Calculated properties

According to rev-vdW-DF2, S at a subsurface interstitial site of the Ni-terminated δ-phase Ni2Si(100) surface (axis order b < a < c, 1.9 nm⁻² of S, most stable site (depth 2.15–4.3 Å)) (remark: this method missed its lab check on pure metals; a host atom moved far off its site; metastable, as a structure with a displaced host atom lies over 1 eV lower) has an energy relative to S on the surface of 5.28 eV.
At the hybrid DFT (HSE06) level, V_O with 2 added F near the a-HfO2/a-Al2O3 interface (at a depth of 0.1 Å in amorphous Al2O3 from interface 1) (remark: one site in one model; the defect moves or rebonds away from this site; a lower structure may be missing; includes a wider rearrangement of the stack; its depth differs with its charge; not checked against measurements) shows a passivation reaction energy (negative if exothermic) exchanging atoms with F2 molecules (Fermi level at mid-gap of amorphous HfO2) of -7.22 eV and a passivation reaction energy (negative if exothermic) from 2 HF, releasing H2 (Fermi level at mid-gap of amorphous HfO2) of -1.41 eV.
At the rev-vdW-DF2 level, the dissociation of adsorbed Al(N(CH3)2)2F into adsorbed Al(N(CH3)2)F and N(CH3)2 on Al/Ru-terminated RuAl(110) (remark: this method puts whole depositions too far uphill) shows a reaction energy (each species adsorbed separately) of 0.36 eV.
According to transition-state theory on PBEsol with r2SCAN+rVV10's prefactor, a single Mn adatom at an A step (with a square microfacet) of Mg(0001) (remark: the same calculation in r2SCAN+rVV10 missed its lab check on barriers; the adatom is metastable, as it's lower once it enters or rearranges the surface; only a scale, as the barrier is under 3 kT) has a rate per path of hopping on the terrace (25 °C) of 5.8e+11 s⁻¹, a rate per path of hopping on the terrace (100 °C) of 6.8e+11 s⁻¹, a rate per path of hopping on the terrace (250 °C) of 8.1e+11 s⁻¹ and a rate per path of hopping on the terrace (400 °C) of 9e+11 s⁻¹.
According to DFT (PBEsol), Ti-substituted Pca2₁ Hf0.25Zr0.75O2, 6.25% of cation sites (fully relaxed, single Zr23Hf7Ti2O64 SQS) has a mean static permittivity (at fixed strain) of 27.9, a static permittivity along the long axis a (at fixed strain) of 23.7, a static permittivity along b (at fixed strain) of 31.0 and a static permittivity along the polar axis c (at fixed strain) of 29.0.
According to DLPNO-CCSD(T)/CBS//B3LYP-D4 plus ωB97M-V/SMD solvation, the attack of aqueous F⁻, accompanied by NH4⁺, on SiGe (modeled by the GeH3-SiH3 cluster) with rupture of the Ge–Si bond (3 extra explicit H2O, [preassociated etchant] = 1 M, direct route, no adduct) (remark: this method missed its lab check; rough, as its top isn't a saddle; ωB97M-V's barriers for Ge and SiGe are far above those from measured etch rates) has a Gibbs energy barrier at 25 °C (largest rise from the reactants or any minimum reached first) of 177.2 kJ/mol and a log10 of the Eyring rate per bond in s⁻¹ (25 °C, 1 mol/L of preassociated etchant) of -18.3.
At the hybrid DFT (HSE06) level, a Si substitutional on Al adjacent to a Cl substitutional on O in alpha-Al2O3 in R-3c (charge +1, spin 1/2, about C1 symmetry, nucleus: O with 3 Al at 1.81 to 1.92 Å, 2.46 Å from the atom with the most spin) (remark: this charge is never the stable one) shows a principal ¹⁷O hyperfine value (smallest in size) of -38.0 MHz, a principal ¹⁷O hyperfine value (middle in size) of -38.4 MHz, a principal ¹⁷O hyperfine value (largest in size) of -62.7 MHz and a core-polarization part of the isotropic ¹⁷O hyperfine coupling of 5.92 MHz.
According to r2SCAN on HSE06 geometries, a Ca substitutional on Si in 4H-SiC (4H polytype, charge 0, spin 1, on the quasi-cubic site of Si, about Cs symmetry, nucleus: C with 4 Si at 1.87 to 1.90 Å, 2.76 Å from the atom with the most spin, mean of 2 alike) has a net spin on the atom (in its Voronoi cell) of 0.060 electrons.
At the PBEsol ΔSCF on r2SCAN+rVV10 geometries level, an F atom (in FN; bonded to N) of reacted NF3 (split into FN (on O) and 2 × F (on Zn)) on bare w-ZnO(10-10) (coverage 0.75 × 10¹⁴ cm⁻²) (remark: its lab check passed, but had no case like this; other products may be lower; less sure, as electrons probably drifted into a level that the hole pulls down) shows a core-level F 1s binding energy (from the vacuum level of the adsorbate-free surface, calibrated to one measured line) of 690.63 eV.
According to r2SCAN+rVV10, a free-standing α-Al2O3(01-12) slab (corundum, R-3c) with 8 cation layers (1 substitutional Y on Al sites per 97 Å² cell, cation layer 2, no adsorbates, 2×2 in-plane supercell, hkl relative to a 4.8 Å × 4.8 Å × 13.0 Å cell) (remark: not checked against measurements) has a mean change on doping in the bond vectors of cation layer 7 (counted from the face near the dopants) of 0.00 Å and a mean change on doping in the bond vectors of cation layer 8 (counted from the face near the dopants) of 0.00 Å.
At the HSE06-D3(BJ)//r2SCAN+rVV10 with a CCSD(T) cluster correction level, the reaction O-SiHCl2* + OH → O-SiCl2* + H2O (hydrogen abstraction by a radical; following O-H* + SiHCl3 → O-SiHCl2* + HCl; the grafted Si is bonded to one O of the surface) on hydroxylated α-cristobalite SiO2(101) (single silanols, 4.9 OH/nm²) (simulation cell of area 1.63 nm²) (remark: not checked against measurements; a higher saddle may lie on the way; depends by tenths of an eV on whether the radical is hydrogen-bonded; depends on whether the radical takes a hydrogen bond; the saddle covers only a later part of the step) shows an activation barrier (from the start of the path) of 1.44 eV and a transition-state energy (relative to the separated reactants) of -0.14 eV.
At the r2SCAN on HSE06 geometries level, a Hf vacancy defect adjacent to a W substitutional on Hf in baddeleyite-type HfO2 (q = -1, S = 1/2, approximately C1 symmetry) (remark: this charge is never the stable one) shows a net spin on all the Hf atoms of -0.03 electrons, a net spin on all the O atoms of 1.02 electrons and a net spin on all the W atoms of 0.00 electrons.
According to optB86b-vdW on r2SCAN geometries, Co on Ti's site in TiSi in Pnma (rich limits set by the pure elements or spontaneous vacancies, ignoring other compounds) (remark: not checked against measurements) has a solution energy (Ti-rich, Co from bulk Co) of 2.30 eV and a solution energy (Si-rich, Co from bulk Co) of 0.76 eV.
At the LAK ΔSCF on r2SCAN geometries level, an O atom (neighbours Ga at 1.85 Å (which has 4 O), In at 2.06 Å (4 O), In at 2.10 Å (4 O); 2.82 Å from the defect) at an O vacancy with one H 3.7 Å away (charge -1; as H on metal; the missing O was bonded to 1 In and 2 Zn; the metals nearest to the vacant site are In at 1.7 Å, Zn at 1.8 Å, Zn at 1.9 Å, Zn at 2.5 Å and Zn at 3.2 Å) in amorphous InGaZnO4 of low density (5.24 g/cm³) (remark: not checked against measurements; a learned potential made the glass; metals trap two of the electrons, and in HSE06 such forms are almost never as stable as charge +1; without the cell's charged background, about 0.2 eV higher per unit of positive charge) shows a core-level O 1s binding-energy shift (relative to its element's mean in the defect-free film) of 0.27 eV.
According to r2SCAN-D4/SMD//B3LYP-D4, B-N bond hydrolysis (aq) of the BN cluster model B(OH)2-NHBH2 (associative reaction in pure water with 3 more waters included explicitly) (remark: this method missed its lab check; the change with temperature is unreliable; a lower path may exist) has a log10 of the Eyring rate per bond in s⁻¹ (80 °C, in pure water) of -1.3 and a log10 of the Eyring rate per bond in s⁻¹ (160 °C, in pure water) of -0.1.
At the ωB97M-V/C-PCM//B3LYP-D4 level, the reaction in water of the HF2⁻ anion with the silicon nitride model compound SiF3-NHSiH3 to break the Si–N bond (extra explicit waters: 2, etchant: 1 M, mechanism: associative, path: alternative to the lowest found) (remark: this method missed its lab check; ωB97M-V's Si-N barriers are far below those from measured etch rates) shows a Gibbs energy barrier at 25 °C (largest rise from the reactants or any minimum reached first) of 28.5 kJ/mol.
At the rev-vdW-DF2 level, Ta(CH3O)(NH2) adsorbed on the nitrogen-terminated (10-11) face of epsilon-phase TaN shows a net Bader charge on the adsorbate of 0.63 e, a work function change on adsorption (one adsorbate per 1.12 nm²) of -0.78 eV and a highest harmonic wavenumber of the adsorbate of 3414 cm-1.
At the hybrid DFT (HSE06) level, Y on Zr's site next to a vacancy of O in HfZrO4 in Pc (an ordered alloy, in its lowest form at each charge) (remark: not checked against measurements) shows a relaxation volume (charge +1, Fermi level at the valence band top) of 4.8 Å³, a relaxation volume (charge +1, Fermi level at the conduction band bottom) of 6.5 Å³, a slope of the formation energy with tensile biaxial strain in the (001) plane (charge +1, Fermi level at the valence band top) of -45 meV/% and a slope of the formation energy with tensile strain under uniaxial stress along [100] (charge +1, Fermi level at the valence band top) of -28 meV/%.
At the DFT (r2SCAN) level, Al on Sc's site next to a vacancy of O in cubic Sc2O3 in Ia-3 (charge +2, on the Sc site with 6 O at 2.08 to 2.16 Å, atom: Al with 5 O at 1.82 to 1.95 Å, part of the defect) shows a Bader charge of Al (ground state) of 2.49 e.
According to optB88-vdW//rev-vdW-DF2, CH2NH adsorbate on NiAl(100), Al-terminated (remark: the same calculation in rev-vdW-DF2 missed its lab check) has an adsorption energy (negative if bound) of -2.89 eV and a formation energy (against CH4(g), NH3(g) and H2(g)) of -0.55 eV.
At the hybrid DFT (HSE06) level, interstitial Au in cristobalite-like GeSe2 in I-42d shows a distance from the Au atom to its nearest neighbour, Se (charge +1) of 2.58 Å and a distance from the Au atom to its nearest neighbour, Se (charge 0) of 2.55 Å.
At the DFT (r2SCAN) level, the 22 non-hydroxyl O atoms (those within 4 Å of the defect) at an O vacancy holding two H (charge +2; as one H on metal and a hydroxyl; the missing O was bonded to 2 Ga and 1 Zn; nearest metals Ga at 1.8 Å, Ga at 2.1 Å, Zn at 2.5 Å, Ga at 2.9 Å and Ga at 3.1 Å) in Ga-Zn-O in the amorphous phase (Ga:Zn at. ratio 5:1) (remark: not checked against measurements; a learned potential made the glass; without the cell's charged background, about 0.2 eV higher per unit of positive charge) shows a mean initial-state O 1s binding-energy shift (relative to the same atoms without the defect) of 0.23 eV.
According to DFT (r2SCAN), a Ni substitutional on Zn in sphalerite ZnTe (net spin moment: 2 μB for charge 0, 1 μB for charge -1) (remark: such barriers missed their lab check, and real ones can be far lower) has a classical capture barrier from the configuration-coordinate curves (electron capture at charge 0) of 1.24 eV, a Marcus capture barrier (electron capture at charge 0) of 1.01 eV and a Marcus capture barrier (hole capture at charge -1) of 0.97 eV.
According to ωB97M-V/SMD//B3LYP-D4 with no outer waters, aqueous [WO3(C6H4NO2)(OH)]²⁻ (distorted octahedral, singlet, ligand bound by 1 carboxyl O and 1 ring N; ligand, in any protonation state: picolinate) has a Wiberg bond order from W to the ligand's carboxyl O of 0.28, a Wiberg bond order from W to the ligand's ring N of 0.23, a lowest Wiberg bond order from W to oxo of 1.36, a highest Wiberg bond order from W to oxo of 1.44 and a Wiberg bond order from W to hydroxide of 0.52.